DFT results

compound; space group; theory; 400–700 nm absorption cross section per volume of a sphere in water in the small-particle limit [μm²/μm³]; 700–1350 nm absorption cross section per volume of a sphere in water in the small-particle limit [μm²/μm³]
barium nickel silicide BaNiSi₂; Pmmn; DFT-r2SCAN; 15; 7.0